formula & space group & system & theory & remark & result & measured \\
\hline
rutile GeO2 & P42/mnm & (110) surface, 9.4 Å film & rigid-ion Morse (force field) & - & E$_{surf}$ 2.0 J/m2 & - \\
BiTeI (bismuth tellurium iodide) & P3m1 & neutral V$_{Bi}$, calculated in a cell of 27 atoms & PBE+D3(BJ) & doubtful: the moment doesn't fit the electron count, so bands are partly filled on this k-mesh & total spin magnetic moment of the cell 2.018 Bohr magnetons; maximum spin magnetic moment on a single atom 0.292 Bohr magnetons & - \\
TiSnS$_2$Se$_2$ & Cm & nanosheet, 3 ML & DFT-LDA & doubtful: it includes the strain energy of another functional's geometry & cleaving energy 0.2 J/m2 & - \\
GaAl$_2$As$_3$ & P3m1 & neutral V$_{As}$ (next to 3 Al and 1 Ga), vs. pure elements, 24 atoms/cell & rSCAN & doubtful: it includes the strain energy of another functional's geometry & defect formation enthalpy ΔH$_f$ 4.2 eV & - \\
hexagonal close-packed platinum(11$\bar{2}$0) surface & - & 9.7 Å thin film & RPBE & doubtful: it includes the strain energy of another functional's geometry & E$_{surf}$ 1.7 J/m2 & Pt (Fm-3m): mean surface energy 2.28 J/m² (polycrystal) \\
Bi$_2$Sb$_4$Te$_9$ & P1 & Br$_{Te}$ (site 3 of 9), 1 in every 18 substituted & PET-OMAD-S+D3(BJ) (machine-learned potential) & - & energy of substitution -0.6 eV & - \\
3R-AgNiO2 & R-3m & Ge substituting for Ni, 25% Ge & r²SCAN & - & density of states within about 0.4 eV of the Fermi energy 0.295 states/eV per atom; spin polarisation near the Fermi level 96.89 %; total spin magnetic moment of the cell 4 Bohr magnetons; maximum spin magnetic moment on a single atom 1.223 Bohr magnetons & - \\
Si$_2$AsP & - & neutral V$_{As}$ (site 3 of 3) in a sheet, calculated in a cell of 36 atoms & DFT-LDA & doubtful & electron work function 5.2 eV & - \\
Al$_2$PAs(11$\bar{2}$0) surface & P3m1 & 11.8 Å thin film & GGA-PBEsol & - & ionization potential 5.5 eV & - \\
CaWO$_4$ (calcium wolframate) & I4$_1$/a & (001)-oriented surface, 11.5 Å thin film & GGA-PBE & - & E$_{surf}$ 0.4 J/m2 & - \\
ScIn$_3$C$_3$(11$\bar{2}$0) surface & P$\bar{6}$m2 & 3.8 Å thin film & GGA-PBEsol & - & electron work function 4.0 eV & - \\
rock-salt CaTe & Fm-3m & (110) surface, 4.5 Å film & DFT-LDA & - & ionization potential 4.9 eV & - \\